ScIrAl5 (space group P4/mmm) / r²SCAN / mean interband ε2 from 800 to 2500 nm 23
monoclinic Al3Pt2Sc2Ge (space group Cm) / r²SCAN / mean interband ε2 from 800 to 2500 nm 26
orthorhombic Au6Cu5Hf (space group Immm) / r²SCAN / mean interband ε2 from 800 to 2500 nm 45
orthorhombic AlRu4Ti3 (space group Pmmm) / r²SCAN / mean interband ε2 from 800 to 2500 nm 13
hexagonal Zn3AuIrNiZr3 (space group P-6) / r²SCAN / mean interband ε2 from 800 to 2500 nm 36
hexagonal Sr5Ge7 (space group P-62m) / r²SCAN / mean interband ε2 from 800 to 2500 nm 15
tetragonal CuPd5Fe4 (space group P4/mmm) / r²SCAN / mean interband ε2 from 800 to 2500 nm 25
Cu2MnIn (space group Fm-3m) / r²SCAN / mean interband ε2 from 800 to 2500 nm 11
hexagonal Ru3CeB2 (space group P6/mmm) / r²SCAN / mean interband ε2 from 800 to 2500 nm 42
Zr6RuIr (space group I4/mmm) / r²SCAN / mean interband ε2 from 800 to 2500 nm 44
Pr2InGe2 (space group P4/mbm) / r²SCAN / mean interband ε2 from 800 to 2500 nm 25
Y3IrIn3Ge2 (space group P-62m) / r²SCAN / mean interband ε2 from 800 to 2500 nm 10